Computed values

Compound  Space group  Functional  Result
tetragonal strontium silver gallium germanide (Sr2Ag3GaGe4)  P-4m2, tetragonal  r²SCAN  Im ε_inter at ħω = 0.5 eV 53; Im ε_inter at ħω = 0.75 eV 28; Im ε_inter at ħω = 1 eV 19; Im ε_inter at ħω = 1.25 eV 13; Im ε_inter at ħω = 1.5 eV 12; Im ε_inter at ħω = 2 eV 16
Sc4InGaO  Cmcm  r²SCAN  modulus of the gallium nuclear quadrupole coupling e²Qq/h 8.96 MHz; frequency of the uppermost Ga NQR line 4.48 MHz; oxygen electric field gradient (V_zz) 3.20 ×10²¹ V/m²; EFG asymmetry parameter η at the O site 0.01; modulus of the oxygen nuclear quadrupole coupling e²Qq/h 1.98 MHz; frequency of the uppermost O NQR line 0.595 MHz
orthorhombic Li-Rh compound LiRh3  Imm2, orthorhombic  r²SCAN  mean Bader atomic volume of lithium 3.0 Å³; mean Bader atomic volume of rhodium 16.6 Å³
FePS  Pmn21  r²SCAN  iron electric field gradient (V_zz) -9.10 ×10²¹ V/m²; EFG asymmetry parameter η at the Fe site 0.59; phosphorus electric field gradient (V_zz) 9.11 ×10²¹ V/m²; EFG asymmetry parameter η at the P site 0.86; sulfur electric field gradient (V_zz) 8.06 ×10²¹ V/m²; EFG asymmetry parameter η at the S site 0.02
triclinic C12H14N4O6  P-1, triclinic  HSE  computed energy gap 3.6 eV
monoclinic lanthanum platinum arsenide (La2Pt6As)  C2/m, monoclinic  r²SCAN  real part of the relative permittivity at 633 nm -0.88; imaginary part of the dielectric constant at a wavelength of 633 nm 20
cubic V-W-Cr compound V2WCr  F-43m, cubic  r²SCAN  plasma frequency 7.11 eV; RMS Fermi velocity 5.03 ×10⁵ m/s; ρ_0 × λ 5.67 ×10⁻¹⁶ Ω m²
tetragonal La-Ir-Al compound LaIr2Al9  I4_1/amd, tetragonal  r²SCAN  mean Bader atomic volume of lanthanum 22.5 Å³; mean Bader atomic volume of iridium 38.7 Å³; mean Bader atomic volume of aluminum 11.2 Å³
Zn4NiSe5  P1  r²SCAN  CBM effective mass 2.80 m_0
tetragonal strontium manganese ruthenium germanide (SrMnRuGe2)  I-4m2, tetragonal  r²SCAN  magnetization M 0.6 Bohr magnetons per atom
tetragonal hafnium zirconium gold nitride (Hf2ZrAuN)  P4/mmm, tetragonal  r²SCAN  per-atom electron population of the occupied Hf(5d) states 2.9; Hf 5d-band center vs. E_F (occupied states) -2.76 eV; per-atom electron population of the occupied Zr(4d) states 2.9; Zr 4d-band center vs. E_F (occupied states) -2.63 eV; per-atom electron population of the occupied Au(5d) states 9.5; Au 5d-band center vs. E_F (occupied states) -5.19 eV
orthorhombic barium bismuth zinc oxide (Ba2BiZnO5)  Cmc2_1, orthorhombic  r²SCAN  mean Bader atomic volume of barium 23.3 Å³; mean Bader atomic volume of bismuth 15.9 Å³; mean Bader atomic volume of zinc 11.1 Å³; mean Bader atomic volume of oxygen 15.2 Å³
triclinic C16H15ClN4O2  P-1, triclinic  r2SCAN+rVV10  average net Bader charge per C atom 0.42 e; average net Bader charge per H atom 0.07 e; average net Bader charge per O atom -1.23 e; average net Bader charge per N atom -1.27 e; average net Bader charge per Cl atom -0.26 e
Ti8Bi  I4/mmm  r²SCAN  spectral extent of optical hyperbolicity 0.00 eV; mean imaginary part of the interband dielectric function from 800 to 2500 nm 42
monoclinic sodium protactinium plutonium telluride (Na3PaPu2Te6)  C2/m, monoclinic  r2SCAN+rVV10  per-atom electron population of the occupied Pa(6d) states 2.5; per-atom electron population of the occupied Pa(5f) states 1.9; Pa 5f-band center vs. E_F (occupied states) -1.09 eV; per-atom electron population of the occupied Pu(6d) states 1.9; per-atom electron population of the occupied Pu(5f) states 5.5; Pu 5f-band center vs. E_F (occupied states) -0.91 eV
orthorhombic Mg-In-Ga compound Mg5In6Ga  Immm, orthorhombic  r²SCAN  average net Bader charge per Mg atom 1.44 e; average net Bader charge per In atom -1.10 e; average net Bader charge per Ga atom -0.60 e